Simulation summary

Calculations on tetragonal HfAuAg in I4mm with vdW-DF3-opt2 yield a density of electronic states g(E) within roughly 0.4 eV on either side of the Fermi level of 0.484 states/eV per atom.
Calculations on Cu-site Al (site 2 of 2) in orthorhombic copper(II) tantalate (CuTa₂O₆) in Immm (on 1 of 4 sublattice sites) with r²SCAN yield an a-axis length of 7.440 Å, a b-axis length of 7.562 Å, a c lattice constant of 7.551 Å, a mean dopant–neighbour distance over the 4 closest atoms of 1.907 Å and a change in average atomic volume of -0.135 %.
Calculations on Ga8Al2N4As3P3 in Pm with vdW-DF-C09 (remark: doubtful: it includes the strain energy of another functional's geometry) yield an energy of mixing ΔE_mix (reference states: Ga₄AlN₂P₃ and Ga₄AlN₂As₃, both in space group R3m) of 3.552 meV atom⁻¹.
With GGA-PBEsol, we obtain for a neutral Fe vacancy defect in tetragonal SrRuFeGe₂ in I4̄m2 (supercell size: 25 atoms, reference: pure elements) a formation energy E_f of 0.88 eV.
With r²SCAN, we obtain for TaNb3Ru2 in Amm2 a G_VRH of 67.35 GPa, a polycrystalline Young's modulus (Hill) of 184.2 GPa, an energy of mixing ΔE_mix (reference states: Ta₂Ru and Nb₂Ru, both in space group I4/mmm) of -1.347 meV atom⁻¹, a ν_VRH of 0.367, a polycrystalline longitudinal elastic wave velocity vl of 5.386 km s⁻¹ and a S-wave velocity of the polycrystalline material of 2.465 km s⁻¹.
Calculations on a sheet of HfTiPt2Se8 in C2 (2 layers) with rev-vdW-DF2 (remark: doubtful: the cells may differ in a second way, such as a distortion that only some of them made, so their differences needn't come from the stated change) yield a valence band maximum below the vacuum level of 5.64 eV.
Calculations on the (112̄0) facet of hexagonal LiBaP in P6₃/mmc (film thickness 9.0 Å) with HSE yield a surface formation energy of 0.73 J m-2.
With HSE06+D3(BJ), we obtain for Ag-site Cd in rhombohedral CaAgSeCl in R3̄m (on 1 of 8 sublattice sites) a theoretical max. energy gap near EF of 1.774 eV, a theoretical energy gap between occupied and unoccupied states of 0.145 eV, a total magnetization of the cell of 1 μ_B and a largest on-site spin moment of 0.190 μ_B.
Calculations on Nb2W2S7Se in P3m1 with r2SCAN+rVV10 yield a density of electronic states g(E) within roughly 0.4 eV on either side of the Fermi level of 0.357 states/eV per atom.
With HISS, we obtain for the (101) surface of Ta3Mo2Fe in P4/mmm (9.0 Å film) (remark: doubtful: it includes the strain energy of another functional's geometry) a surface formation energy of 3.13 J m-2.
Calculations on orthorhombic CaYAu₂Ga₄ in Amm2 with GGA-PBEsol yield a density of electronic states g(E) within roughly 0.4 eV on either side of the Fermi level of 0.278 states/eV per atom.
With HSE, we obtain for Zn4SSe3 in Cm a theoretical E_gap of 2.56 eV.
Calculations on Sn-site Pb in orthorhombic ZrSnS₃Se in Imm2 (on 1 of 4 sublattice sites) with MACE-MPA-0 (machine-learned potential) yield a substitution energy E_sub of 1.09 eV.
With GGA-PBEsol, we obtain for the (010) facet of orthorhombic CrCo₅ in Amm2 (film thickness 7.4 Å) (remark: doubtful) a work function of 4.45 eV.
With SCAN+rVV10, we obtain for Sn-site Mn in tetragonal strontium orthostannate (Sr₂SnO₄) in P4₂/ncm (on 1 of 4 sublattice sites) (remark: doubtful: it includes the strain energy of another functional's geometry) a substitution energy E_sub of -1.02 eV.
Calculations on Ni substituting for Ti in ZrTiTe4 in P2/m (1 in 4) with HSE yield a density of electronic states g(E) within roughly 0.4 eV on either side of the Fermi level of 0.312 states/eV per atom.
With SCAN+rVV10, we obtain for cubic Fe₃SnC in Pm3̄m a density of electronic states g(E) within roughly 0.4 eV on either side of the Fermi level of 0.797 states/eV per atom.
With HSE, we obtain for the (11-20) surface of In3Ga2PSb4 in R3m (8.8 Å film) a valence band maximum below the vacuum level of 5.04 eV.
Calculations on a neutral Ca self-interstitial in rhombohedral CaZnAsH in R3̄m (cell size N_atoms = 56) with PBEsol+D3(BJ) (remark: doubtful) yield a total magnetization of the cell of 0.499 μ_B and a largest on-site spin moment of 0.027 μ_B.
With LDA, we obtain for PdTe2 in P-3m1 a density of electronic states g(E) within roughly 0.4 eV on either side of the Fermi level of 0.468 states/eV per atom.
Calculations on a (10-10) film of WTi2O6 (about 13 Å thick (on the ordered crystal's own axes), with Mo for the outermost Ti) with HSE yield a net magnetization of 0.22 μ_B/atom.
Calculations on cubic IrRhZnSi in F4̄3m with PBEsol+DMFT yield a largest long-lived d-shell local moment in the paramagnetic state of 0.081 μ_B, a highest instantaneous on-site magnetic moment of the d electrons of 1.115 μ_B and a m*/m_band of 1.054.
Calculations on neutral H in an interstitial position in tetragonal Ca₂Zn₃InGa₄ in P4̄m2 (supercell size: 30 atoms, reference: pure elements) with LDA (remark: doubtful: it includes the strain energy of another functional's geometry) yield a formation energy E_f of -0.09 eV.
Calculations on tetragonal Cs₂PdH₄ in I4/mmm with HISS yield an incompressibility of 12 GPa.
Calculations on MnFe3Te4 in P-43m with r²SCAN (remark: not the ground state; doubtful) yield a heat of formation of -0.01 eV/atom.
With r²SCAN, we obtain for orthorhombic La₄Ni₄Ge₂AsP in Imm2 a density of electronic states g(E) within roughly 0.4 eV on either side of the Fermi level of 0.638 states/eV per atom and an energy of mixing ΔE_mix (reference states: La₂Ni₂GeAs and La₂Ni₂GeP, both in space group P6̄m2) of -1.345 meV atom⁻¹.
Calculations on the (100) facet of orthorhombic VCoGe in Pnma (film thickness 6.0 Å) with HSE yield a theoretical E_gap of 0.00 eV.
Calculations on the (10-10) surface of MgSn5 in P-62m (19.7 Å film) with MACE-MPA-0 (machine-learned potential) yield a surface formation energy of 0.30 J m-2.
With r2SCAN+rVV10, we obtain for tetragonal LaYMo₂O₈ in I4̄m2 (remark: doubtful: the cell and its end members may not have kept one structure) an energy of mixing ΔE_mix (reference states: LaMoO₄ and YMoO₄, both in space group I41/amd) of 15.28 meV atom⁻¹.
With HSE12, we obtain for the (010) facet of monoclinic Zr₂Pt₂Ga in C2/c (film thickness 8.4 Å) a theoretical E_gap of 0.00 eV.
Calculations on a (0001) film of Ta2Nb5 (about 13 Å thick ({111} on the underlying cubic axes), with Mo for the outermost Ta) with r²SCAN yield a theoretical E_gap of 0.00 eV.
Calculations on the (001) surface of SrMg4Ag2 in P42/mnm (11.4 Å film) with GGA-PBEsol yield a theoretical E_gap of 0.00 eV.